DFT results

Calculations on C₄NbTi₃ (space group #65) with DFT-r2SCAN yield an elongation of the Wulff shape of 1.03, a flatness of the crystal's equilibrium form of 1, an area-averaged γ of the equilibrium crystal shape (ECS) of 1.65 J m⁻², a nanoparticle formation energy (size 5 nm) of -0.764 eV per atom and a Wadell sphericity of the Wulff polyhedron of 0.81.